amorphous indium gallium zinc oxide with an atomic ratio of In:Ga:Zn = 1:4:1, In atom (with a share of the trapped electrons; neighbours O at 2.03, 2.14 and 2.19 Å; nearest metal Ga at 2.53 Å; 3.4 Å from the defect) at interstitial H (charge -1; as a hydroxyl; nearest metals Ga at 2.5 Å, Ga at 2.7 Å, In at 2.7 Å, In at 2.7 Å and Zn at 2.8 Å) / r²SCAN (remark: a learned potential made the glass; metals trap two of the electrons, and in HSE06 such forms are almost never as stable as charge +1; includes a lasting rearrangement of the glass) / additional s electron count in the atom's sphere compared with its defect-free value: 0.16